| crystal | symmetry | method | net magnetic moment [μB per atom] |
|---|---|---|---|
| NaNb₈In | P4/nmm, no. 129 | r2SCAN+rVV10 | 0.00 |